crystal & space group & case & method & remark & result \\
\hline
intermetallic PdAl & P2$_{1}$3 & missing Al atom & r²SCAN & this method missed its lab check on diffusion in compounds & effective energy of formation of the defect at 300 °C, stoichiometric crystal 1.79 eV \\
0.25 ML O(hcp)/Ru(0001)-(2×2) & - & F atom (in FN; bonded to N) of reacted NF3 (split into FN (on Ru) and 2 × F (on Ru)), θ = 0.99 nm⁻² & PBEsol ΔSCF on r2SCAN+rVV10 geometries & its lab check passed, but had no case like this; other products may be lower & binding energy E$_{b}$ of the fluorine 1s level with respect to the Fermi energy after calibration to one experimental line 684.27 eV \\
V_O with added S near the a-Al$_{2}$O$_{3}$/a-InGaZnO$_{4}$ interface & - & 1.2 angstroms inside the Al$_{2}$O$_{3}$ (amorphous) from interface 1 & HISS & one site in one model; includes a wider rearrangement of the stack; not checked against measurements & energy gain on capture of a free S atom (positive if bound) without change of the charge state +1 2.81 eV; energy gain on capture of a free S atom (positive if bound) without change of the charge state 0 4.57 eV \\
zinc-blende GaP & F-43m & H on P's site, charge +2, H relaxed off the site, no free-carrier scattering & PBEsol (partly with r2SCAN force constants) + T-matrix and Boltzmann transport & the same calculation in r2SCAN missed its lab check on dopants that give free carriers; the defect's scattering is probably a little low; rough, as an atom is too loosely held to be harmonic & defect density threshold for 10% suppression of κ$_{ph}$ at room temperature 4e+17 cm⁻³; defect density threshold for 50% suppression of κ$_{ph}$ at room temperature 8.7e+18 cm⁻³ \\
an extra Ir atom in amorphous W4N & - & relaxed from the largest voids, mean over sites & r²SCAN & a learned potential made the glass & atoms-in-molecules (AIM) charge on Ir at the saddle of the easiest diffusion jump -1.13 e; atomic volume of Ir from Bader analysis, saddle point of the easiest hop 18.9 Å3; atomic magnetic moment of Ir at the saddle of the minimum-barrier hop 0.0 μ_B; nearest-neighbor distance of Ir at the saddle point of the lowest-barrier hop 2.31 angstrom \\
gas-phase bond fission of GeF$_{4}$(NH$_{3}$) yielding GeF$_{3}$(NH$_{3}$) + F & - & - & B2GP-PLYP-D3(BJ)//ωB97X-D3(BJ) & not checked against measurements & ΔE$_{diss}$(0 K) 5.37 eV \\
the reaction SiCl2F2* → SiClF2* + Cl* on Co/Si-terminated CoSi(100) & - & - & optB88-vdW//rev-vdW-DF2 & the same calculation in rev-vdW-DF2 missed its lab check; an adsorbed state has a lower form, perhaps behind a barrier; DFT didn't follow the whole path & activation energy (E$_{a}$) relative to the adsorbed reactant state 0.35 eV \\
Y–O bond cleavage in Y(OH)$_{2}$(H$_{2}$O)-OY(OH)$_{2}$(H$_{2}$O) (a cluster model of Y$_{2}$O$_{3}$) by H$_{3}$PO$_{4}$ in aqueous solution & - & 3 additional explicit water molecules, 1 M etchant, pathway in which the metal first binds the incoming group & B3LYP-D4/C-PCM & this method missed its lab check; the metal has fewer neighbors than in many solids, so may react far more easily than its film; the metal may hold too few waters; ωB97M-V's barriers on metals are below measured ones; forms with a further bridge, which can be much lower, were left out & rise in G at 25 °C evaluated between the same two points as the ωB97M-V barrier 48.4 kJ/mol \\
(0001) face of beta-Si$_{3}$N$_{4}$ bearing 6.0 NH$_{2}$ and 6.0 NH species per square nanometre & - & Si atom (bonded to 4 F, and to N of the surface) of intact adsorbed SiF4, θ = 0.67 nm⁻² & PBEsol ΔSCF on r2SCAN+rVV10 geometries & not checked against measurements & Si 2p3/2 XPS peak shift in binding energy, referenced to Si with 4 bonded F neighbours in SiF$_{4}$ vapour -4.18 eV \\
gaseous Ir(cyclo[CH2CHCHCHCHCH])(MeCp) & - & - & ωB97M-V//ωB97X-D3(BJ) & - & ground-state spin multiplicity (2S+1) 2 \\
HfZrO$_{4}$ (HZO) & Pc & P diffusing interstitially, an ordered alloy, path: the lowest for long-range travel along one line, charge -1 & HSE & a rival form or path lies close; not checked against measurements & ΔP$_{min}$, lowest principal value of the transition-state elastic dipole tensor less the orientational average of the ground-state one (P > 0 for expansion) -10.5 eV; intermediate principal value of the saddle-point elastic dipole tensor relative to the orientation-averaged ground state (positive = expansive) 1.0 eV; largest principal value of the saddle-point elastic dipole tensor relative to the orientationally averaged ground-state dipole tensor (positive for lattice expansion) 20.2 eV \\
wurtzite Al0.75Sc0.25N with Mg on 4.17% of the cation sites and Si on 4.17% of the cation sites & - & stress-free, one quasi-random Al32Sc12Si2Mg2N48 cell & GGA-PBEsol & - & static dielectric constant in the c-plane, strain-clamped 9.68; ε$_{33}$^S (static) 13.01 \\
amorphous InGaZnO$_{4}$ & - & In atom (bonded to 5 O at 2.09 to 2.41 Å), defect-free, melt-quenched sample 6 & r2SCAN with semicore states & such values missed their lab check, which had only other elements; a learned potential made the glass & quadrupole coupling constant C_Q of ¹¹⁵In -269 MHz \\
θ-TaN(0001), with a full layer of NH in the places of the next N & - & surface N atom (bonded to H and 3 Ta, and to Hf of the adsorbate; 0.1 Å above the adsorbate-free surface's top heavy atom; one of 2 alike) beside the adsorbed product of the step N-H* + HfCl4 → N-HfCl3* + HCl, θ = 1.12 nm⁻² & PBEsol ΔSCF on r2SCAN+rVV10 geometries & its lab check passed, but had no case like this; an idealized termination; the slab is probably too thin, so it may be 0.4 eV off; the product may have lower forms & binding energy E$_{b}$ of the nitrogen 1s level with respect to the Fermi energy after calibration to one experimental line 397.26 eV; N 1s BE shift from the substrate signal -0.97 eV \\
Sn-alloyed anatase TiO$_{2}$ with 5 Sn on the Ti sublattice per 8 formula units & - & one special quasirandom structure, stress-free, space group P2 & r2SCAN+rVV10 & not checked against measurements & O weight at the valence band maximum (VBM) 0.96; fraction of Ti character at the bottom of the conduction band 0.79; fraction of O character at the bottom of the conduction band 0.10; fraction of Sn character at the bottom of the conduction band 0.10 \\
bare Mo(110) slab & - & surface Mo atom (bonded to 10 Mo, and to O and Ru of the adsorbate; level with the adsorbate-free surface's top heavy atom; one of 3 alike) beside reacted RuO4 (split into ORu (on Mo) and 3 × O (on Mo)), θ = 0.89 nm⁻² & RPBE ΔSCF on r2SCAN+rVV10 geometries & its lab check passed, but had no case like this; other products may be lower & binding energy E$_{b}$ of the molybdenum 3d5/2 level with respect to the Fermi energy after calibration to one experimental line 227.89 eV; Mo 3d5/2 BE shift from the substrate signal -0.01 eV \\
a regular Zn-O bond near the interface of amorphous Al2O3 on amorphous InGaZn4O7 & - & 0.1 Å into the amorphous InGaZn4O7 from interface 2, total charge 0, reaction: Zn-O + H2O → Zn-OH + H-O & r2SCAN + harmonic transition-state theory & one path at one site in one model; the bonds that change differ from those named; an end point may not be fully relaxed; more than one step, with one saddle converged; only H's modes are counted, with one too many at the saddle; no tunnelling; not checked against measurements & k$_{H}$/k$_{D}$ for the forward reaction at 125 °C 1.0; k$_{H}$/k$_{D}$ for the forward reaction at 400 °C 1.0 \\
MoOCl4 adsorbed on Mo/Si-terminated tetragonal MoSi2(110) & - & - & detailed balance with unit sticking on r2SCAN+rVV10//rev-vdW-DF2 & the same calculation in rev-vdW-DF2 missed its lab check on binding energies & desorption rate constant at 200 °C, log10(k/s⁻¹) -36.5; desorption rate constant at 300 °C, log10(k/s⁻¹) -27.0; desorption rate constant at 400 °C, log10(k/s⁻¹) -20.4 \\
amorphous HfF$_{4}$ & - & top Hf atom (originally bonded to 6 F) carrying 1 acac (the surface has 1 F fewer), 1.39 nm^2 surface supercell & r2SCAN+rVV10 & one site of one small amorphous model & q$_{Bader}$(Hf) 2.86 e; Σq_Bader over the ligands -0.55 e; outward displacement of the Hf atom 0.10 angstrom; minimum Hf-surface bond length 2.12 angstrom; number of surface atoms still bonded to the Hf atom 4 \\
H$_{2}$O$_{2}$ adsorbate on a clean MgO(100) substrate & - & non-dissociative adsorption, θ = 0.71 nm⁻² & r2SCAN+rVV10 & - & Bader net charge on the adsorbed molecule or its fragments -0.18 e; vacuum level shift ΔE$_{vac}$ due to adsorption 0.54 eV \\
isolated Ru adatom at the A step of stepped Cu(111) (square microfacet) & - & - & transition-state theory on RPBE with r2SCAN+rVV10's prefactor & the same calculation in r2SCAN+rVV10 missed its lab check on barriers; the adatom is metastable, as it's lower once it enters or rearranges the surface; the prefactor is assumed, and may be tenfold off; only a scale, as the barrier is under 3 kT & k$_{ex}$,down per path (T = 100 °C) 1.3e+11 s⁻¹; k$_{ex}$,down per path (T = 250 °C) 2.6e+11 s⁻¹; k$_{ex}$,down per path (T = 400 °C) 3.8e+11 s⁻¹ \\
the reaction Al(C2H5)3* → Al(C2H5)2* + C2H5* on Al-terminated θ-CuAl2(001) precovered with 8.2 Cl per nm² & - & 1.46 nm² cell & RPBE//rev-vdW-DF2 & the surface itself rearranges; the reactant is unbound in this method, so this means little & activation energy (E$_{a}$) relative to the adsorbed reactant state 0.99 eV \\
non-crystalline In–Ga–Zn oxide with [In]:[Ga]:[Zn] = 1:1:2 & - & Ga atom (neighbours O at 1.84, 1.85, 1.85 and 1.89 Å; nearest metal Ga at 3.14 Å; 2.69 Å from the defect) at interstitial H (charge 0; as H on metal; nearest metals Zn at 1.7 Å, Zn at 2.3 Å, In at 2.7 Å, Ga at 2.7 Å and Zn at 3.0 Å) & LAK on r2SCAN geometries & a learned potential made the glass; the isotropic part lacks core polarization; this form is never the stable one in HSE06 & isotropic average Tr(A)/3 of the ⁶⁹Ga hyperfine tensor -28.7 MHz; smallest-magnitude principal value of the ⁶⁹Ga hyperfine tensor -27.9 MHz; intermediate-magnitude principal component of the gallium-69 hyperfine interaction -28.9 MHz; largest-magnitude principal component of the gallium-69 hyperfine interaction -29.2 MHz \\
the gas-phase dissociation Mo(dmae) → Mo + dmae & - & dmae: 2-dimethylaminoethoxo & r2SCAN-D4//ωB97X-D3(BJ) & not checked against measurements & ΔE$_{diss}$(0 K) 2.99 eV \\